Calculated properties

## H-terminated Si(100)-(2×1) (one H per dimer atom), recoil ejection of H from the surface, velocity given to the outermost H atom at 50° from the outward normal, random unshadowed azimuth, 1 H-Si bond to the surface, 1.18 nm² cell, T = 0 K
RPBE on r2SCAN geometries results
remark: the same calculation in r2SCAN missed its lab check on differences between elements' cohesive energies
rigid dissociation energy for loss of neutral H (no atoms relaxed): 3.35 eV